Computed values

SrMg2Au in Cmcm, (110) surface, 12.3 Å film / hybrid DFT (HSE06) / calculated band gap 0.00 eV
GaB3N3P in P3m1 / HSE12s / calculated band gap 1.41 eV
Ga3NPAs in Imm2 / hybrid DFT (HSE06) / calculated band gap 0.58 eV
AlRh2Ta, (110) surface slab, around 10 angstroms thick, outermost aluminum swapped out for gallium / DFT (r2SCAN) / calculated band gap 0.00 eV